Task: estimate the Stillinger-Weber (force field) result for Hg3S2Se [#146] (remark: without LO-TO splitting).
Answer: top optical phonon 342 cm-1

Task: estimate the PET-OMat-S (machine-learned potential) result for ZrSiGe2 [Amm2] (remark: without LO-TO splitting).
Answer: top optical phonon 328 cm-1